MoAgNi$_{2}$ [No. 119], on the lattice of MoRuNi2; r2SCAN+rVV10; N(E) within ~0.2 eV of E$_{F}$ 0.967 states/eV per atom; average Fermi velocity 2.418 10⁵ m/s; maximum site-projected spin moment 0.000 μ_B
ZrSnSe$_{2}$Te$_{2}$ [No. 12]; HSE06; N(E) within ~0.2 eV of E$_{F}$ 0.311 states/eV per atom
Ti3VC2Si2 [Pm]; r2SCAN+D3(BJ) (remark: doubtful: the average over energy may be far from the value at the Fermi level itself, and can even change the other way); N(E) within ~0.2 eV of E$_{F}$ 0.525 states/eV per atom
Ti$_{4}$IrCu [No. 123]; MS0; N(E) within ~0.2 eV of E$_{F}$ 0.502 states/eV per atom
RuPtGaAl [F-43m]; LDA; N(E) within ~0.2 eV of E$_{F}$ 0.364 states/eV per atom; average Fermi velocity 4.368 10⁵ m/s; unscreened plasma energy averaged over polarisation directions 4.696 eV; direction-averaged ρλ 16.30 10⁻¹⁶ Ω m²
PbSi4C [Imm2], -1.2% uniaxial strain along [010]; HISS; N(E) within ~0.2 eV of E$_{F}$ 0.217 states/eV per atom; total energy per atom referenced to zero strain 1.174 meV/atom; σ (uniaxial, tension positive) -1.631 GPa
Mg$_{4}$Pt$_{3}$AuGa$_{2}$ [No. 5], +3% biaxial strain in the (001) plane; WC; N(E) within ~0.2 eV of E$_{F}$ 0.313 states/eV per atom; total energy per atom referenced to zero strain 16.26 meV/atom; mean in-plane stress σ$_{∥}$ (positive = tensile) 4.720 GPa
HfTiC [No. 69], on the lattice of HfMoC; rev-vdW-DF2; N(E) within ~0.2 eV of E$_{F}$ 0.585 states/eV per atom
WIrGe [No. 216]; LDA (VWN); N(E) within ~0.2 eV of E$_{F}$ 0.772 states/eV per atom; average Fermi velocity 3.568 10⁵ m/s
Ti$_{2}$Rh$_{2}$Co$_{3}$Ni [No. 69], +1.2% uniaxial strain along [001]; WC; N(E) within ~0.2 eV of E$_{F}$ 1.148 states/eV per atom
CoPtNiSi3 [R3m]; r2SCAN+rVV10; N(E) within ~0.2 eV of E$_{F}$ 0.478 states/eV per atom
MgNi$_{3}$S$_{4}$ [No. 215]; r2SCAN; N(E) within ~0.2 eV of E$_{F}$ 0.789 states/eV per atom
Ru2PtAl3 [Cmmm]; r2SCAN; N(E) within ~0.2 eV of E$_{F}$ 0.218 states/eV per atom; unscreened plasma energy averaged over polarisation directions 5.239 eV; direction-averaged ρλ 15.42 10⁻¹⁶ Ω m²
HfCu$_{6}$Ga [No. 123]; PBEsol; N(E) within ~0.2 eV of E$_{F}$ 0.520 states/eV per atom
Ti6Ge2Si [P-62m]; PBEsol; N(E) within ~0.2 eV of E$_{F}$ 0.549 states/eV per atom; polycrystalline shear modulus in the Voigt-Reuss-Hill approximation 82.57 GPa; Young's modulus (Voigt–Reuss–Hill average) 208.1 GPa; C$_{11}$ 264.2 GPa; C$_{12}$ 90.57 GPa; C$_{13}$ 102.0 GPa
LaPtAlSi$_{2}$ [No. 107]; PBEsol; N(E) within ~0.2 eV of E$_{F}$ 0.363 states/eV per atom; polycrystalline shear modulus in the Voigt-Reuss-Hill approximation 55.23 GPa; Young's modulus (Voigt–Reuss–Hill average) 143.2 GPa; C$_{11}$ 180.7 GPa; C$_{12}$ 72.39 GPa; C$_{13}$ 88.12 GPa
Nb2Cr3Mo [R-3m]; LDA; N(E) within ~0.2 eV of E$_{F}$ 1.247 states/eV per atom
Ge [No. 139]; LDA; N(E) within ~0.2 eV of E$_{F}$ 0.452 states/eV per atom; average Fermi velocity 16.12 10⁵ m/s
YIrCoSi$_{2}$ [No. 119], on the lattice of CaIrCoSi2; optB88-vdW; N(E) within ~0.2 eV of E$_{F}$ 0.488 states/eV per atom
IrRu$_{3}$ [No. 47]; OFR2; N(E) within ~0.2 eV of E$_{F}$ 0.952 states/eV per atom; average Fermi velocity 5.708 10⁵ m/s
PdNiIn$_{2}$ [No. 225]; BEEF-vdW; N(E) within ~0.2 eV of E$_{F}$ 0.417 states/eV per atom; average Fermi velocity 8.506 10⁵ m/s; polycrystalline shear modulus in the Voigt-Reuss-Hill approximation 28.33 GPa; Young's modulus (Voigt–Reuss–Hill average) 77.84 GPa; C$_{11}$ 121.6 GPa; C$_{12}$ 93.26 GPa
TiAgB [No. 63]; SCAN; N(E) within ~0.2 eV of E$_{F}$ 0.396 states/eV per atom
famatinite-type Cu$_{3}$AsSe$_{4}$, +3% shear strain between [110] and [001]; LDA; N(E) within ~0.2 eV of E$_{F}$ 0.336 states/eV per atom; total energy per atom referenced to zero strain 2.095 meV/atom; τ$_{shear}$ 1.051 GPa
ZrIr$_{2}$Zn [No. 123]; LDA; N(E) within ~0.2 eV of E$_{F}$ 0.226 states/eV per atom; average Fermi velocity 5.707 10⁵ m/s
CrFeCoSi [No. 216]; PBEsol+SOC; N(E) within ~0.2 eV of E$_{F}$ 0.737 states/eV per atom; maximum site-projected spin moment 1.583 μ_B; magnitude of the largest atomic orbital magnetic moment 0.027 μ_B
V6PtMg [Pm-3]; r2SCAN+D3(BJ) (remark: doubtful: the average over energy may be far from the value at the Fermi level itself, and can even change the other way); N(E) within ~0.2 eV of E$_{F}$ 1.105 states/eV per atom
1T-VTe$_{2}$, +6.75% shear strain between [1-100] and [11-20]; LDA; N(E) within ~0.2 eV of E$_{F}$ 0.884 states/eV per atom; average Fermi velocity 2.405 10⁵ m/s; electron spin polarization in an energy window around E$_{F}$ 19.73 %; maximum site-projected spin moment 0.806 μ_B; total energy per atom referenced to zero strain 13.74 meV/atom; τ$_{shear}$ 2.616 GPa
HfWSe2Te2 [P-6m2]; rVV10; N(E) within ~0.2 eV of E$_{F}$ 0.386 states/eV per atom; polycrystalline shear modulus in the Voigt-Reuss-Hill approximation 9.95 GPa; Young's modulus (Voigt–Reuss–Hill average) 27.30 GPa; C$_{11}$ 60.60 GPa; C$_{12}$ 49.49 GPa; C$_{13}$ 13.96 GPa
HfZrTi$_{2}$N$_{4}$ [No. 65]; HISS (remark: doubtful: the k-mesh, or the interpolation on it, may be too coarse); N(E) within ~0.2 eV of E$_{F}$ 0.308 states/eV per atom
KCu4P3 [R-3m]; LDA; N(E) within ~0.2 eV of E$_{F}$ 0.453 states/eV per atom
CaCuAl [No. 187]; mBEEF; N(E) within ~0.2 eV of E$_{F}$ 0.588 states/eV per atom; average Fermi velocity 6.720 10⁵ m/s; total energy with respect to the P$\bar{6}$2m structure 49.85 meV/atom
HfZr$_{2}$Se$_{3}$Te$_{3}$ [No. 156]; LDA; N(E) within ~0.2 eV of E$_{F}$ 0.236 states/eV per atom